Computed values

[hybrid DFT (HSE06)] cubic MgH2 (magnesium dihydride) in Pa-3, no. 205: calculated band gap = 3.60 eV
[hybrid DFT (HSE06)] KNH2 in P21/m: calculated band gap = 3.68 eV
[r2SCAN+rVV10] hexagonal Pa5SiSb3 in P63/mcm, no. 193: calculated band gap = 0.00 eV
[hybrid DFT (HSE06)] orthorhombic NaSn2F5 in Ccce, no. 68: calculated band gap = 4.51 eV
[GW (G0W0 from r2SCAN)] tetragonal Bi3O2SCl3 in P4mm, no. 99, start: r²SCAN: calculated band gap = 1.76 eV
[vdW-DF3-opt2] cubic GaCl (gallium(I) chloride) in Fm-3m, no. 225: calculated band gap = 1.58 eV
[DFT (PBEsol)] tetragonal CaTe3 in P4/mmm, no. 123: calculated band gap = 0.00 eV
[DD-r2SCANH with spin-orbit coupling] orthorhombic NaLiCdO2 in I212121, no. 24: calculated band gap = 3.58 eV
[DFT (r2SCAN)] orthorhombic TbCrSe3 in Pnma, no. 62 (remark: 4f levels left out): calculated band gap = 0.45 eV
[r2SCAN+rVV10] rhombohedral CsIn(SeO3)2 in R-3m, no. 166: calculated band gap = 4.18 eV
[DFT (r2SCAN)] tetragonal Nb4MoSb4 in I4/m, no. 87: calculated band gap = 0.00 eV
[hybrid DFT (HSE06)] CaSiN2 in I-42d: calculated band gap = 5.40 eV [measured: CaSiN2 (orthorhombic, Pbca): optical gap 4.16 eV (powder, diffuse reflection spectrum)]
[optB86b-vdW] Nb2NS2 in P-3m1: calculated band gap = 0.00 eV
[hybrid DFT (HSE06)] Na2Sr2PbO5 in P-1: calculated band gap = 2.76 eV
[HSE06 with spin-orbit coupling] trigonal CuSbTe2 (copper antimony ditelluride) in P3m1, no. 156: calculated band gap = 0.42 eV
[hybrid DFT (HSE06)] rhombohedral NaInS2 in R-3m, no. 166: calculated band gap = 2.83 eV [measured: band gap 2.3 eV]
[DFT (r2SCAN)] rhombohedral Ca2TiSnO6 in R3, no. 146: calculated band gap = 3.79 eV
[hybrid DFT (HSE06)] orthorhombic Ni2NbBO6 in Pnma, no. 62: calculated band gap = 4.39 eV
[r2SCAN+rVV10] Rb2(NO2)Br in Cm: calculated band gap = 3.10 eV
[hybrid DFT (HSE06)] AgRhS2 in P-31m: calculated band gap = 1.39 eV
[DFT (r2SCAN)] orthorhombic NaPdIn4 in Pmma, no. 51: calculated band gap = 0.00 eV
[DFT (r2SCAN)] Ta2Be2Ge in P4/mbm: calculated band gap = 0.00 eV
[DD-r2SCANH with spin-orbit coupling] orthorhombic K2AgP in Cmcm, no. 63: calculated band gap = 2.26 eV
[hybrid DFT (HSE06)] orthorhombic Cs2MgH4 in Pnma, no. 62: calculated band gap = 4.86 eV